## Sr2AuN (space group R3m)
WC results
calculated Eg (direct): 0.776 eV